Q: What does r²SCAN+rVV10 shifted to the HSE06 gap give for CsLuS2 [R-3m]?
A: The ordinary index n_o at 589 nm (E ⊥ c) is 2.31 and the refractive index n_c at 589 nm is 2.25.

Task: estimate the r²SCAN+rVV10 shifted to the HSE06 gap result for C11H11FO2 [P21].
Answer: refractive index at 589 nm for light polarized along b 1.68, n(589 nm) at 40° from the a axis 1.69 and refractive index (589 nm, 16° from c) 1.86

Q: What does r²SCAN+rVV10 shifted to the HSE06 gap give for KRaCl3 [R-3]?
A: The ordinary index n_o at 589 nm (E ⊥ c) is 1.61 and the refractive index n_c at 589 nm is 1.59.

Task: estimate the r²SCAN+rVV10 shifted to the HSE06 gap result for CsY2InSe4 [P-6m2].
Answer: ordinary index n_o at 589 nm (E ⊥ c) 2.79 and refractive index n_c at 589 nm 2.88

Q: What does r²SCAN+rVV10 shifted to the HSE06 gap give for C12H16CuN2O8 [P-1]?
A: The refractive index for 589 nm light polarised at an angle of 5° to the b-axis is 1.49, the n(589 nm) at 31° from the a axis is 1.76 and the refractive index (589 nm, 42° from c) is 1.80.

Task: estimate the r²SCAN+U shifted to the HSE06 gap result for Ni3(PO4)2 [P21/c].
Answer: refractive index at 589 nm for light polarized along b 1.77, refractive index n for 589 nm light polarised normal to (001) 1.78 and refractive index n_a at 589 nm 1.79

Task: estimate the r²SCAN shifted to the HSE06 gap result for CuAlHfS4 [Imma].
Answer: refractive index n_a at 589 nm 3.07, refractive index at 589 nm for light polarized along b 3.12 and refractive index n_c at 589 nm 3.02

Task: estimate the r²SCAN+rVV10 shifted to the HSE06 gap result for La2OSe2 [Pnma].
Answer: refractive index n_a at 589 nm 2.52, refractive index at 589 nm for light polarized along b 2.65 and refractive index n_c at 589 nm 2.71

Task: estimate the r²SCAN+rVV10 shifted to the HSE06 gap result for BaAg2SnSe3S [P1].
Answer: refractive index for 589 nm light polarised at an angle of 50° to the b-axis 2.71, n(589 nm) at 43° from the a axis 2.99 and refractive index (589 nm, 44° from c) 3.02

Task: estimate the r²SCAN+rVV10 shifted to the HSE06 gap result for C8H8O5 [P-1].
Answer: n(589 nm) at 27° from the a axis 1.48, refractive index for 589 nm light polarised at an angle of 38° to the b-axis 1.78 and refractive index (589 nm, 29° from c) 1.84

Task: estimate the r²SCAN shifted to the HSE06 gap result for NdAgP4O12 [P21/c].
Answer: refractive index at 589 nm for light polarized along b 1.64, refractive index n_a at 589 nm 1.65 and refractive index n for 589 nm light polarised normal to (001) 1.67

Q: What does r²SCAN+rVV10 shifted to the HSE06 gap give for Na3PmAc2Te6 [C2/m]?
A: The refractive index (589 nm, 36° from c) is 2.70, the n(589 nm) at 47° from the a axis is 2.88 and the refractive index at 589 nm for light polarized along b is 2.88.

Task: estimate the r²SCAN shifted to the HSE06 gap result for HoPS [Pnma].
Answer: refractive index n_a at 589 nm 3.84, refractive index at 589 nm for light polarized along b 3.99 and refractive index n_c at 589 nm 3.21

Task: estimate the r²SCAN shifted to the HSE06 gap + spin-orbit coupling result for LaHAt2 [P63/mmc].
Answer: ordinary index n_o at 589 nm (E ⊥ c) 2.61 and refractive index n_c at 589 nm 2.62

Q: What does r²SCAN shifted to the HSE06 gap give for SrMg2MoN4 [Pmn21]?
A: The refractive index n_a at 589 nm is 2.39, the refractive index at 589 nm for light polarized along b is 2.38 and the refractive index n_c at 589 nm is 2.39.

Task: estimate the r²SCAN shifted to the HSE06 gap result for La2MoO6 [C2/c].
Answer: refractive index at 589 nm for light polarized along b 2.13, refractive index (589 nm, 9° from c) 2.17 and index of refraction at 589 nm approximately perpendicular to the bc-plane 2.22